Calculated properties

[HISS] NiIr2La2 (space group C2/m, No. 12), Co_{Ir}, 1 out of 12: DOS within ~0.4 eV of E_F = 0.409 states/eV per atom